Simulation summary

Within Boltzmann transport with scattering in proportion to the density of states (r2SCAN's bands fitted to HSE06's, with spin-orbit coupling), MgZn2Te3 (Imm2) (temperature: 900, bands: hse06, doping: 20) is found to have an n-type Seebeck coefficient S (n = 10²⁰ cm⁻³, T = 900 K, scattering rate ∝ DOS) of -4 μV K⁻¹ and a thermopower at p = 10²⁰ cm⁻³ and T = 900 K with a scattering rate proportional to the density of states of 183 μV K⁻¹. ZnAlAsS (R3m) (temperature: 900, bands: hse06, doping: 20) was studied in Boltzmann transport with scattering in proportion to the density of states (r2SCAN's bands fitted to HSE06's, with spin-orbit coupling), where its n-type Seebeck coefficient S (n = 10²⁰ cm⁻³, T = 900 K, scattering rate ∝ DOS) equals -28 μV K⁻¹ and its thermopower at p = 10²⁰ cm⁻³ and T = 900 K with a scattering rate proportional to the density of states equals 152 μV K⁻¹.